Simulation summary

According to r²SCAN, Ti4ZnSn (C2/m) has a magnetic moment of 0.00 μB/atom.
According to r2SCAN shifted to the HSE06 gap, Na$_3$Sc$_2$AlSe$_6$ (C2/m, #12) has a refractive index at 589 nm (perpendicular to the ab plane) of 2.48, a refractive index at 589 nm (along b) of 2.80 and a refractive index at 589 nm (along a) of 2.80.
According to r2SCAN+rVV10, RbPdPaS3 (Cmcm) has an electron effective mass of 10.00 m_e.
At the HSE06 level, C$_{35}$H$_{30}$BrFN$_4$O$_4$ (P1, #1) shows a theoretical band gap of 3.25 eV.
According to r2SCAN+rVV10, rocksalt europium sulfide (Fm-3m, #225) has a bulk over shear modulus of 1.34, a longitudinal sound speed of 4.31 km/s, a transverse sound speed of 2.63 km/s, a mean sound speed of 2.91 km/s, a Debye temperature of 297 K and a minimum lattice thermal conductivity of 0.63 W/(m K). In experiments on EuS (Fm-3m), the Debye temperature is 208 K (calorimetric, specific heat).
At the r²SCAN level, Zr$_2$MnIr (P4/mmm, #123) shows an absorption of a small sphere in water (400 to 700 nm) of 15 μm²/μm³ and an absorption of a small sphere in water (700 to 1350 nm) of 4.1 μm²/μm³.
At the r²SCAN level, VFe$_5$Al$_4$ (P4/mmm, #123) shows a theoretical band gap of 0.00 eV.
At the r²SCAN level, YNbON$_2$ (Pmc2$_1$, #26) shows a nearest neighbours (Nb–N) of 1.93 Å, a nearest neighbours (Nb–O) of 2.05 Å, a nearest neighbours (Y–N) of 2.26 Å and a nearest neighbours (Y–O) of 2.28 Å.